compound  space group  case  theory  result
YIr$_{4}$B$_{4}$  P4$_{2}$/n  sulfur-for-boron substitution, substitution level 1/16  r²SCAN  unit-cell parameter a 7.587 Å; lattice parameter c 4.020 Å; mean nearest-neighbor distance d$_{NN}$ of the dopant site 2.306 Å; relative variation of the volume per atom 1.020 %
half-Heusler TiPtGe  -  -  PBEsol+DMFT  maximum dynamically screened moment of a d shell in the paramagnetic state 0.051 μ_B; largest instantaneous d-electron local moment 1.558 μ_B
YNiAl$_{3}$  Pnma  (001) face, t$_{film}$ = 5.3 Å  HSEsol  mean density of states in a window of roughly ±0.2 eV centred on E$_{F}$ 0.437 states/eV per atom
ErCu2Si2  I4/mmm  -  HSE06  mean density of states in a window of roughly ±0.2 eV centred on E$_{F}$ 0.925 states/eV per atom; spin polarization near the Fermi level -76.40 %; maximum spin magnetic moment on a single atom 2.545 μ_B